{"compound": "HgTe6", "space_group": "C2", "system": "temperature: 300, bands: hse06, carriers: holes, doping: 19", "method": "AMSET without the carriers' screening of phonons (r²SCAN's bands fitted to HSE06's, with spin-orbit coupling)", "inverse hole lifetime due to polar phonons in the impurity-free crystal at 300 K [per ps]": 31.9, "p-type Seebeck coefficient S (10¹⁹ cm⁻³, 300 K, AMSET) [μV/K]": 311}